Simulation summary

crystal	case	theory	remark	E$_{V}$-referenced ε(+2/+1) of bixbyite In$_{2}$O$_{3}$ [eV]	transition level below conduction band of bixbyite In2O3 (+2/+1) [eV]	ε(+2/+1) − E$_{VBM}$, a-Al$_{2}$O$_{3}$ [eV]	depth of the (+2/+1) defect level below the conduction band edge of amorphous Al$_{2}$O$_{3}$ [eV]
an O vacancy near the interface of amorphous Al2O3 on bixbyite In2O3(001)	7.3 Å into the bixbyite In2O3 from interface 1, at a site bonded to 4 In	HSE06 hybrid DFT	one site in one model; one charge is only metastable; not converged with the cell's size; this method missed its lab check	2.66	-0.06	2.75	2.68